Computed values

Formula	Space group	Case	Method	Remark	Result
orthorhombic Hf2PbCaO6	Pmm2	-	BLYP	-	volume 14.8 Å³/atom
orthorhombic KCsBrI	Pmm2	neutral missing K atom (VK), 32-atom supercell, +1% in-plane biaxial strain, (100)-oriented in the ordered crystal's frame	DFT-HSE06	-	theoretical widest gap near the Fermi level 4.999 eV; largest spin moment on one atom 0.117 μB
orthorhombic MoW5	Cmmm	-	DFT-PBEsol	-	volume 15.7 Å³/atom
rhombohedral Al4P3As	R3m	-	DFT-PBEsol	-	static dielectric constant 10.8
orthorhombic CuS	Cmcm	(001) surface, 21.9 Å film	DFT-PBE	-	work function 3.73 eV
In4TeS3	-	sheet	PBE+D3(BJ)	doubtful	electron affinity 3.72 eV
NbMoSe2Te2	P-6m2	neutral Mo vacancy, 24-atom cell	DFT-r2SCAN	-	density of states within about 0.4 eV of the Fermi level 0.631 states/eV per atom
δ-niobium dihydride	-	neutral missing H atom (VH), in the niobium-rich limit, using a cell of 48 atoms	DFT-PBE	-	formation energy -0.06 eV